Relaxed structures from a DFT study of ZrF2 adsorbed on Si-terminated ZrSi2(021) (axes c < a < b)

They can include metastable forms and reference structures, such as a clean host or a free molecule. Learned potentials proposed many of the starting structures, and made any amorphous part.

A slab (F2Si36Zr19), relaxed in rev-vdW-DF2 with the first 30 atoms held:
57
Lattice="9.9472 0 0 -3.7619 9.2084 0 0 0 25" pbc="T T F"
Si 2.498 0.55 6
Si 4.559 3.619 6
Si 6.621 6.689 6
Si 7.399 1.712 6.352
Si -0.487 4.781 6.352
Si 1.575 7.851 6.352
Zr 9.669 0.187 7.045
Zr 1.783 3.256 7.045
Zr 3.845 6.326 7.045
Zr 4.782 1.242 7.301
Zr 6.844 4.311 7.301
Zr -1.041 7.381 7.301
Si -0.833 2.787 7.994
Si 1.229 5.856 7.994
Si 3.291 8.926 7.994
Si 2.007 0.879 8.345
Si 4.068 3.949 8.345
Si 6.13 7.018 8.345
Si 5.917 2.707 9.291
Si -1.969 5.777 9.291
Si 0.093 8.846 9.291
Si 8.756 0.8 9.642
Si 0.871 3.869 9.642
Si 2.932 6.939 9.642
Zr 3.141 2.345 10.335
Zr 5.202 5.414 10.335
Zr -2.683 8.484 10.335
Zr 6.14 0.33 10.591
Zr 8.202 3.4 10.591
Zr 0.316 6.469 10.591
Si 0.512 1.885 11.303
Si 2.574 4.952 11.275
Si 4.631 8.027 11.282
Si -2.468 6.098 11.649
Si -0.409 9.187 11.646
Si 5.419 3.057 11.661
Si 7.239 1.825 12.601
Si -0.621 4.855 12.568
Si 1.41 7.97 12.589
Si 2.241 2.941 12.984
Si 4.34 6.019 13.003
Si -3.59 9.051 12.993
Zr 4.567 1.4 13.632
Zr -1.254 7.504 13.582
Zr 6.661 4.464 13.663
Zr 1.671 5.578 13.827
Zr -0.416 2.465 13.935
Zr 3.726 8.622 13.869
Si 1.964 0.822 14.438
Si 3.986 4.095 14.516
Si 5.957 7.136 14.549
Si 6.98 1.943 14.941
Si -0.835 5.104 14.9
Si 1.189 8.104 14.928
Zr 2.022 2.913 15.987
F 0.025 2.594 16.188
F 2.816 2.628 17.703

A slab (F2Si36Zr19), relaxed in rev-vdW-DF2 with the first 30 atoms held:
57
Lattice="9.9472 0 0 -3.7619 9.2084 0 0 0 25" pbc="T T F"
Si 2.498 0.55 6
Si 4.559 3.619 6
Si 6.621 6.689 6
Si 7.399 1.712 6.352
Si -0.487 4.781 6.352
Si 1.575 7.851 6.352
Zr 9.669 0.187 7.045
Zr 1.783 3.256 7.045
Zr 3.845 6.326 7.045
Zr 4.782 1.242 7.301
Zr 6.844 4.311 7.301
Zr -1.041 7.381 7.301
Si -0.833 2.787 7.994
Si 1.229 5.856 7.994
Si 3.291 8.926 7.994
Si 2.007 0.879 8.345
Si 4.068 3.949 8.345
Si 6.13 7.018 8.345
Si 5.917 2.707 9.291
Si -1.969 5.777 9.291
Si 0.093 8.846 9.291
Si 8.756 0.8 9.642
Si 0.871 3.869 9.642
Si 2.932 6.939 9.642
Zr 3.141 2.345 10.335
Zr 5.202 5.414 10.335
Zr -2.683 8.484 10.335
Zr 6.14 0.33 10.591
Zr 8.202 3.4 10.591
Zr 0.316 6.469 10.591
Si 0.513 1.885 11.271
Si 2.565 4.958 11.273
Si 4.634 8.02 11.271
Si 5.411 3.047 11.657
Si -2.479 6.114 11.664
Si -0.413 9.191 11.664
Si 7.25 1.812 12.559
Si -0.655 4.894 12.591
Si 1.407 7.964 12.591
Si 2.28 2.965 12.992
Si 4.303 5.976 12.992
Si -3.558 9.071 13.013
Zr 4.596 1.395 13.639
Zr 6.632 4.426 13.639
Zr -1.248 7.52 13.65
Zr -0.391 2.499 13.813
Zr 3.724 8.626 13.813
Zr 1.674 5.557 13.867
Si 1.934 1.032 14.475
Si 3.897 4.064 14.548
Si 5.962 7.028 14.476
Si 7.063 1.937 14.897
Si -0.853 5.02 14.933
Si 1.215 8.1 14.933
Zr -3.49 9.026 16.184
F 8.94 0.677 17.33
F -2.216 8.169 17.314

A slab (F2Si36Zr19), relaxed in rev-vdW-DF2 with the first 30 atoms held:
57
Lattice="9.9472 0 0 -3.7619 9.2084 0 0 0 25" pbc="T T F"
Si 2.498 0.55 6
Si 4.559 3.619 6
Si 6.621 6.689 6
Si 7.399 1.712 6.352
Si -0.487 4.781 6.352
Si 1.575 7.851 6.352
Zr 9.669 0.187 7.045
Zr 1.783 3.256 7.045
Zr 3.845 6.326 7.045
Zr 4.782 1.242 7.301
Zr 6.844 4.311 7.301
Zr -1.041 7.381 7.301
Si -0.833 2.787 7.994
Si 1.229 5.856 7.994
Si 3.291 8.926 7.994
Si 2.007 0.879 8.345
Si 4.068 3.949 8.345
Si 6.13 7.018 8.345
Si 5.917 2.707 9.291
Si -1.969 5.777 9.291
Si 0.093 8.846 9.291
Si 8.756 0.8 9.642
Si 0.871 3.869 9.642
Si 2.932 6.939 9.642
Zr 3.141 2.345 10.335
Zr 5.202 5.414 10.335
Zr -2.683 8.484 10.335
Zr 6.14 0.33 10.591
Zr 8.202 3.4 10.591
Zr 0.316 6.469 10.591
Si 0.495 1.895 11.247
Si 2.58 4.953 11.271
Si 4.638 8.016 11.271
Si 5.406 3.077 11.694
Si 7.443 6.11 11.694
Si -0.413 9.186 11.65
Si 7.216 1.845 12.6
Si -0.679 4.9 12.6
Si 1.424 7.952 12.572
Si 2.198 2.897 12.933
Si -3.55 9.147 12.933
Si 4.333 5.998 13.002
Zr 4.56 1.351 13.64
Zr -1.226 7.545 13.64
Zr 6.621 4.461 13.821
Zr 1.657 5.555 13.797
Zr 3.731 8.643 13.797
Zr -0.399 2.495 13.872
Si 1.828 0.999 14.529
Si 3.765 3.856 14.457
Si 6.101 7.334 14.456
Si 7.03 1.909 14.946
Si -0.808 5.048 14.946
Si 1.236 8.078 14.924
Zr 4.461 5.912 15.925
F 6.13 4.792 16.136
F 3.703 6.418 17.617

A slab (F2Si36Zr19), relaxed in rev-vdW-DF2 with the first 30 atoms held:
57
Lattice="9.9472 0 0 -3.7619 9.2084 0 0 0 25" pbc="T T F"
Si 2.498 0.55 6
Si 4.559 3.619 6
Si 6.621 6.689 6
Si 7.399 1.712 6.352
Si -0.487 4.781 6.352
Si 1.575 7.851 6.352
Zr 9.669 0.187 7.045
Zr 1.783 3.256 7.045
Zr 3.845 6.326 7.045
Zr 4.782 1.242 7.301
Zr 6.844 4.311 7.301
Zr -1.041 7.381 7.301
Si -0.833 2.787 7.994
Si 1.229 5.856 7.994
Si 3.291 8.926 7.994
Si 2.007 0.879 8.345
Si 4.068 3.949 8.345
Si 6.13 7.018 8.345
Si 5.917 2.707 9.291
Si -1.969 5.777 9.291
Si 0.093 8.846 9.291
Si 8.756 0.8 9.642
Si 0.871 3.869 9.642
Si 2.932 6.939 9.642
Zr 3.141 2.345 10.335
Zr 5.202 5.414 10.335
Zr -2.683 8.484 10.335
Zr 6.14 0.33 10.591
Zr 8.202 3.4 10.591
Zr 0.316 6.469 10.591
Si 0.51 1.881 11.271
Si 2.575 4.955 11.271
Si 4.627 8.028 11.273
Si 5.411 3.052 11.664
Si -2.474 6.116 11.657
Si -0.418 9.184 11.663
Si 7.23 1.825 12.591
Si -0.635 4.881 12.559
Si 1.406 7.964 12.591
Si 2.265 2.933 13.013
Si 4.342 6.036 12.992
Si -3.583 9.046 12.993
Zr 6.657 4.466 13.639
Zr -1.254 7.496 13.639
Zr 4.575 1.381 13.65
Zr -0.401 2.487 13.813
Zr 1.669 5.569 13.813
Zr 3.735 8.627 13.868
Si 1.838 0.889 14.475
Si 3.995 4.102 14.474
Si 5.959 7.134 14.548
Si 7.037 1.962 14.934
Si -0.824 5.008 14.898
Si 1.207 8.091 14.934
Zr 2.334 2.888 16.184
F 3.614 2.034 17.31
F 1.055 3.748 17.329
